Calculated properties

Compound & Symmetry & Functional & Mean distance from P to its 5 nearest neighbours [Å] \\
\hline
La$_{2}$Pd$_{4}$AsP$_{3}$ & Amm2 & r²SCAN & 2.448 \\